{"compound": "CaO2", "space_group": "Pna21", "system": "(100) surface, ending in O over Ca, from the bulk band edges", "method": "r2SCAN meta-GGA", "ionization potential (IP) [eV]": 4.50}
{"compound": "AlGaCu2Te4", "space_group": "I-4", "system": "antisite Ga on the Al sublattice, defect formation energy minimized over growth conditions", "method": "r2SCAN+rVV10 with HSE06 band edges", "defect formation energy at the valence band maximum (q = 0) [eV]": 0.00, "defect formation energy at the valence band maximum (q = -2) [eV]": 4.12}
{"compound": "(100) Ag2Mg4Sr surface", "space_group": "P42/mnm", "system": "outermost layer half a plane of Sr, subsurface Mg", "method": "r2SCAN meta-GGA", "outward displacement of the outermost Sr atoms relative to the slab centre [angstrom]": -0.27}
{"compound": "Sb2S1.125Se1.875", "space_group": "Pnma", "system": "random alloy", "method": "r2SCAN+rVV10", "mean Sb–S NN distance [angstrom]": 2.58, "mean Sb–Se NN distance [angstrom]": 2.70}